First-principles data

scandium indium nitride (ScInN<sub>2</sub>) in R3m, No. 160
functional: PBE
lowest zone-center optical phonon frequency (negative if imaginary): 108.5 cm^-1

potassium cadmium antimonide (KCdSb) in P4/nmm, No. 129, +3% biaxial (001) strain at constant perpendicular cell length
functional: PET-OMat-S (machine-learned potential)
lowest zone-center optical phonon frequency (negative if imaginary): 44.38 cm^-1